Within r2SCAN shifted to the HSE06 gap, InLaO<sub>3</sub> [P2<sub>1</sub>/m] is found to have an onset of direct absorption at 1 per μm of 4.25 eV, a theoretical onset above band gap of 0.42 eV, an onset of direct absorption at 10 per μm of 4.88 eV, a direct absorption at 589 nm of 0.00 per μm and an efficiency of an ideal solar cell 0.5 μm thick by direct absorption of 0.0 %.
Within r2SCAN, Ru<sub>5</sub>Nb<sub>2</sub>Ta [Pbam] is found to have a states at the Fermi level per eV per atom of its element (Ta 5d) of 0.17, a states at the Fermi level per eV per atom of its element (Nb 4d) of 0.22 and a states at the Fermi level per eV per atom of its element (Ru 4d) of 0.38.
ordered Sr<sub>0.5</sub>Ca<sub>0.5</sub>CdPb [P3m1] was studied in r2SCAN, where its interband ε2 (0.5 eV) equals 4.7, its interband ε2 (0.75 eV) equals 9.0, its interband ε2 (1 eV) equals 14, its interband ε2 (1.25 eV) equals 20, its interband ε2 (1.5 eV) equals 23 and its interband ε2 (2 eV) equals 51.
Pt<sub>5</sub>PdSc<sub>6</sub> [Cmmm] was studied in r2SCAN, where its interband ε2 (3 eV) equals 2.9 and its interband ε2 (5 eV) equals 20.
PaErN<sub>2</sub>Se [I4mm] was studied in r2SCAN, where its electrons per atom (filled shells, N 2p) equals 3.8, its band centre from the valence band top (filled shells, N 2p) equals -2.31 eV, its electrons per atom (filled shells, Se 4p) equals 4.7 and its band centre from the valence band top (filled shells, Se 4p) equals -1.72 eV.
Within r2SCAN, GaZn<sub>7</sub>Cu<sub>5</sub> [Imm2] is found to have a mean Bader basin volume (Cu) of 12.8 Å³, a mean Bader basin volume (Zn) of 14.0 Å³ and a mean Bader basin volume (Ga) of 15.8 Å³.
double perovskite YBa<sub>2</sub>SbO<sub>6</sub> was studied in r2SCAN, where its theoretical least direct gap with spin-orbit coupling equals 4.76 eV.
Mg7Ni2In2 [Immm] was studied in r2SCAN, where its elastic constant (C11) equals 99.6 GPa, its elastic constant (C12) equals 38.4 GPa, its elastic constant (C13) equals 38.7 GPa, its elastic constant (C22) equals 99.4 GPa, its elastic constant (C23) equals 50.0 GPa and its elastic constant (C33) equals 67.2 GPa.